Calculated properties

* Ba0.5Ca0.5ZrO3/SrHfO3 on KTaO3(001): a dielectric-dependent hybrid + spin-orbit coupling VBO (Ba₀.₅Ca₀.₅ZrO₃ relative to SrHfO₃) -0.030 eV, calculated bandgap of Ba₀.₅Ca₀.₅ZrO₃ 5.471 eV, calculated bandgap of SrHfO₃ 6.313 eV